Calculated properties

Formula, Theory, Result
Mo Σ5(210) GB with one vacancy at its large-volume site and another at its small-volume site, "LDA (VASP, on a learned potential's structure, relaxed ang: 4)", segregation energy per defect -2.87 eV; boundary energy 2.139 J/m²
oxygen on a monolayer of Co on Ni on Co(0001) at +1% strain, "r²SCAN (VASP, free layers: 2, k points: 12, layers: 4)", O adsorption energy at 1/4 ML -3.00 eV
"Si hopping along Si⁰-Si²⁺-O at a Si(110)/SiO2 interface, model D (entry 5: Si-Si 2.35 Å, Si-O-Si 123°) at -0.1% strain", "HSE06 (CP2K, on relaxed structures)", migration barrier 0.37 eV
O-decorated (101̄1) grain boundary of Ru (interstitial site no. 2), "r²SCAN (our DFT code, on a learned potential's structure, coarse mesh)", segregation energy per defect -1.37 eV; boundary energy -1.06 J/m²